DFT results

formula	space group	case	method	remark	result
La6PtSe5	C2/m	(010) surface, 6.4 Å film	r²SCAN+SOC	doubtful: the gap is so narrow that the bands may be crossed or inverted	computed smallest direct gap 0.095 eV
MnFe5Ni6	P4/mmm	-	rev-vdW-DF2	-	density of states within about 0.4 eV of the Fermi level 0.983 states/eV per atom; spin polarisation near the Fermi level -5.99 %; largest spin moment on one atom 2.477 μB
ordered Zr3Ga0.5Al0.5	P-6m2	-	GGA-PBEsol	-	density of states within about 0.4 eV of the Fermi level 0.881 states/eV per atom
Sc5PtAu4	P4/mmm	Ti on the Sc site (site 2 of 3), 1 in every 20 substituted	r2SCAN meta-GGA	-	substitution energy 1.17 eV